According to r2SCAN, O$_{6}$Sr$_{3}$Ti$_{2}$ [Imm2] has a density of 4.89 g/cm³, an energy above competing phases of 24 meV/atom, a cohesive energy of 6.07 eV/atom and a states at Fermi level of 0.15 per eV per atom.
At the r2SCAN level, C$_{3}$ScZr$_{2}$ [C2/m] shows a density of 5.29 g/cm³, an energy above competing phases of 190 meV/atom, a cohesive energy of 7.05 eV/atom and a states at Fermi level of 0.35 per eV per atom.